{"compound": "4H-SiC", "space_group": "P6₃mc", "system": "Cu(C), 4H structure, copper relaxes away from the quasi-cubic carbon site, net charge +3, 1 × 10^20 defects/cm^3, ignoring scattering by free carriers, mean over all directions", "method": "PBEsol (partly with r2SCAN force constants) + T-matrix and Boltzmann transport", "remark": "the same calculation in r2SCAN missed its lab check on dopants that give free carriers; the defect's scattering is probably a little low; may not be converged in the phonon mesh; from a small supercell, whose images affect the defect strongly", "phonon thermal conductivity degradation (T = 300 K) [%]": 69, "extra thermal resistivity at T = 300 K [m K/kW]": 5.1}